Simulation summary

SnV4S8 (F-43m) was studied in DFT (r2SCAN), where its nearest neighbours (V–S) equals 2.32 Å and its nearest neighbours (Sn–S) equals 2.42 Å.

Sn₃Bi₂As₆ (R3m) was studied in r2SCAN+rVV10, where its nearest neighbours (As–As) equals 2.65 Å, its nearest neighbours (Sn–As) equals 2.74 Å and its nearest neighbours (Bi–As) equals 2.83 Å.

lithium niobate (C2/c) was studied in DFT (r2SCAN), where its nearest neighbours (Nb–O) equals 1.88 Å and its nearest neighbours (Li–O) equals 1.98 Å.

Within r2SCAN+U, FeAlO3 (Pnma) is found to have a nearest neighbours (Al–O) of 1.86 Å and a nearest neighbours (Fe–O) of 1.96 Å.

Within r2SCAN+U, BiCu₂VO₆ (P1̄) is found to have a nearest neighbours (V–O) of 1.66 Å, a nearest neighbours (Cu–O) of 1.92 Å and a nearest neighbours (Bi–O) of 2.19 Å.

Within DFT (r2SCAN), copper(I) hexafluoroarsenate (C2/m) is found to have a nearest neighbours (As–F) of 1.77 Å and a nearest neighbours (Cu–F) of 2.13 Å.

CsPdH2 (Cmcm) was studied in DFT (r2SCAN), where its nearest neighbours (Pd–H) equals 1.74 Å and its nearest neighbours (Cs–H) equals 3.16 Å.

Within DFT (r2SCAN), HfZrRhIr (F4̄3m) is found to have a nearest neighbours (Hf–Rh) of 2.83 Å, a nearest neighbours (Zr–Ir) of 2.83 Å and a nearest neighbours (Zr–Rh) of 2.83 Å.

Within DFT (r2SCAN), ZrPtZn₁₁ (C2/m) is found to have a nearest neighbours (Zn–Zn) of 2.52 Å, a nearest neighbours (Pt–Zn) of 2.54 Å and a nearest neighbours (Zr–Zn) of 3.05 Å.

Within r2SCAN+rVV10, Sr₃Ir₂Sb₄ (C2/m) is found to have a nearest neighbours (Ir–Sb) of 2.62 Å, a nearest neighbours (Sr–Ir) of 3.28 Å and a nearest neighbours (Sr–Sb) of 3.31 Å.

LiMoO₂ (R3̄m) was studied in r2SCAN+U, where its nearest neighbours (Mo–O) equals 2.14 Å and its nearest neighbours (Li–O) equals 2.19 Å.

Within DFT (r2SCAN), BiCo₂GaS₆ (P2₁/m) is found to have a nearest neighbours (Co–S) of 2.22 Å, a nearest neighbours (Ga–S) of 2.25 Å and a nearest neighbours (Bi–S) of 2.61 Å.

Within r2SCAN+rVV10, IrBr3 (P-31m) is found to have a nearest neighbours (Ir–Br) of 2.49 Å.

Within DFT (r2SCAN), NiPtGe (P4/nmm) is found to have a nearest neighbours (Ni–Ge) of 2.37 Å and a nearest neighbours (Pt–Ge) of 2.44 Å.

Sr₂Cu₄InGe₃ (P4̄m2) was studied in DFT (r2SCAN), where its nearest neighbours (Cu–Ge) equals 2.46 Å, its nearest neighbours (Cu–In) equals 2.62 Å and its nearest neighbours (Sr–Ge) equals 3.26 Å.

Zr₃Pd₄Bi₂Sb₂ (I4̄2m) was studied in DFT (r2SCAN), where its nearest neighbours (Zr–Pd) equals 2.66 Å, its nearest neighbours (Pd–Bi) equals 2.75 Å and its nearest neighbours (Pd–Sb) equals 2.77 Å.